crystal, system, functional, remark, ⁹¹Zr isotropic hyperfine coupling constant [MHz]
monoclinic zirconia, "Sr(Zr)–Nb(Zr) complex, charge 0, spin 1/2, about C1 symmetry, nucleus: Zr with 7 O at 2.04 to 2.32 Å, 3.91 Å from the atom with the most spin", HSE06 hybrid DFT, this charge is never the stable one; the isotropic part is numerically unsure by about 3 MHz; the isotropic part lacks core polarization, -7.24